Sb substituting for Sn (next to 3 S and 3 Se) in Sn4S5Se3 (space group R3m) (25% Sb) was studied in rVV10, where its computed energy gap between occupied and unoccupied states equals 0.000 eV.

B2 CoFe (space group Pm-3m) was studied in PET-OMat-S (machine-learned potential), where its E$_{form}$ equals -0.06 eV atom⁻¹.

A neutral Y antisite on the Al site ($\mathrm{Y_{Al}}$) in LaYAl$_2$O$_6$ (space group R32, No. 155) (40-atom cell, from the pure elements) was studied in PET-OMat-S+D3(BJ) (machine-learned potential), where its formation energy equals 1.39 eV.

Within PET-OMat-S (machine-learned potential), Ni$_2$AlIn$_5$ (space group P2/m, No. 10) (remark: doubtful: the cell and its end members may not have kept one structure) is found to have a mixing energy relative to NiAl$_3$ and NiIn$_3$ in the R-3m structure of 98.03 meV/atom.

Within GGA-PBE, the (100) surface of CoPdGe2 (space group P21) (4.8 Å film) is found to have a near-Fermi-level density of states (DOS, window half-width ≈ 0.2 eV) of 0.822 states/eV per atom.

Within RPBE, the (11-20) facet of BiRuO$_3$ (space group R3c, No. 161) (11.6 Å film) is found to have a computed band gap of 0.00 eV.

The (11-20) facet of CdMgTe$_2$ (space group P3m1, No. 156) (4.6 Å film) was studied in GGA-PBE, where its surface formation energy equals 0.20 J m⁻².

TiSiO4 (space group Cmmm) was studied in GGA-PBE, where its lattice parameter a equals 6.294 Å, its b equals 6.360 Å, its cell parameter along the c axis equals 2.802 Å, its D$_{calc}$ equals 4.143 g cm⁻³, its mean nearest-neighbour distance equals 1.840 Å and its mean bond length at the Ti site for 6-fold coordination equals 1.956 Å.

The (11-20) surface of B2NP (space group R3m) (8.7 Å film) was studied in GGA-PBE (remark: doubtful: it includes the strain energy of another functional's geometry), where its surface formation energy equals 0.44 J m⁻².

Within revPBE, the (100) facet of CaCo$_2$P$_2$ (space group I4/mmm, No. 139) (3.9 Å film) is found to have a net spin moment of 0.00 Bohr magnetons per atom.

The (100) surface of theta-Al2Cu (space group I4/mcm) (12.2 Å film) was studied in r²SCAN, where its near-Fermi-level density of states (DOS, window half-width ≈ 0.2 eV) equals 0.376 states/eV per atom.

Within GGA-PBEsol, the (010) facet of CoNiGeSi (space group Pmc2$_1$, No. 26) (17.5 Å film) is found to have a surface formation energy of 2.25 J m⁻².

Within GGA-PBEsol, the (100) facet of RuNiSi$_2$ (space group P2$_1$, No. 4) (13.7 Å film) is found to have a work function φ of 4.45 eV.

The (010) facet of Fe$_3$CoPdNi (space group Amm2, No. 38) (3.6 Å film) was studied in PET-OMat-S (machine-learned potential), where its surface formation energy equals 2.07 J m⁻².

Experimentally, C (diamond, Fd-3m) has a smallest direct gap of 7.12 eV (onset of direct absorption, natural diamond, optical absorption). Within HSE06@PBE, BC8 C is found to have a computed direct gap E$_g$,dir of 3.474 eV.

Within r²SCAN, the (010) facet of TiGeO$_4$ (space group Cmmm, No. 65) (13.0 Å film) is found to have a surface formation energy of 1.07 J m⁻².

Within GGA-PBE, the (010) facet of TaW (space group Cmmm, No. 65) (6.9 Å film) is found to have a surface formation energy of 2.86 J m⁻².

Within MACE-MPA-0 (machine-learned potential), the (110) facet of zinc-blende SiGe (5.9 Å film, hydrogen-capped) is found to have an E$_{surf}$ with the bulk solid and H$_2$ molecules as reference states of 0.174 J m⁻².

The (11-20) facet of In$_3$PAs$_2$ (space group P3m1, No. 156) (8.6 Å film) was studied in GGA-PBE, where its IP equals 5.01 eV.

Within GGA-PBEsol, a (001) film of HfTiO4 (about 7 Å thick (on the ordered crystal's own axes)) is found to have a lattice parameter a of 3.885 Å, a b of 10.77 Å, a mean nearest-neighbour distance of 1.919 Å and a distance between the outermost atomic planes of 5.853 Å.

Within r²SCAN, LaBiPb$_2$ (space group P4/mmm, No. 123) (remark: doubtful) is found to have a near-Fermi-level density of states (DOS, window half-width ≈ 0.4 eV) of 0.629 states/eV per atom.

Within PET-MAD-S 1.6 (machine-learned potential), Mg$_3$SbAsP$_4$ (space group P-43m, No. 215) (remark: doubtful: the cell and its end members may not have kept one structure) is found to have a mixing energy relative to Mg$_3$Sb$_2$P$_4$ and Mg$_3$As$_2$P$_4$ in the P-43m structure of -23.02 meV/atom.

Within r²SCAN, the (100) facet of γ''-Ni$_3$Nb (space group I4/mmm, No. 139) (7.3 Å film) is found to have a work function φ of 4.54 eV.

When HfO2 (phase not stated) is measured, the electron affinity is 2.7 eV. The (100) surface of HfO2 (space group P42/nmc) (3.6 Å film) was studied in HSE06@PBE, where its CBM depth below vacuum equals 1.69 eV.

Within rSCAN, the (110) surface of zinc-blende MgSe (space group F-43m) (12.6 Å film) (remark: doubtful: it includes the strain energy of another functional's geometry) is found to have a surface formation energy of 0.53 J m⁻².

Within r²SCAN, GaAl$_2$Sb$_3$ (space group P3m1, No. 156) is found to have a lattice parameter a of 4.362 Å, a cell parameter along the c axis of 10.68 Å, a D$_{calc}$ of 4.614 g cm⁻³, a mean nearest-neighbour distance of 2.667 Å and a shortest interatomic distance of 2.659 Å.

Within r²SCAN, Sb substituting for Si in C54 TiSi2 (space group Fddd) (under +2.4% of biaxial strain in the (001) plane, 25% Sb) is found to have a near-Fermi-level density of states (DOS, window half-width ≈ 0.4 eV) of 0.357 states/eV per atom.

N incorporated on the O sublattice ($\mathrm{N_{O}}$) (site 3 of 5) in NbVO$_5$ (space group Cc, No. 9) (3.33% N) was studied in GGA-PBEsol, where its lattice parameter a equals 12.36 Å, its b equals 4.781 Å, its cell parameter along the c axis equals 5.486 Å, its average distance from the dopant site to its nearest neighbor equals 1.802 Å and its relative change in volume per atom equals 0.315 %.

The (11-20) facet of Al$_5$PAs$_3$Sb (space group R3m, No. 160) (4.0 Å film) was studied in DFT-LDA, where its IP equals 5.77 eV.

Experiment gives WSi2 (I4/mmm) a formation enthalpy of -91.8 kJ/mol. hexagonal WSi$_2$ (space group P6$_4$22, No. 181) was studied in GGA-PBE, where its E$_{form}$ equals -0.27 eV atom⁻¹.

The (11-20) facet of GaAl$_4$As$_4$Sb (space group R3m, No. 160) (4.1 Å film) was studied in GGA-PBEsol, where its IP equals 5.44 eV.

The (001) facet of Pt$_3$Au (space group C2/c, No. 15) (9.1 Å film) was studied in GGA-PBE, where its surface formation energy equals 1.53 J m⁻².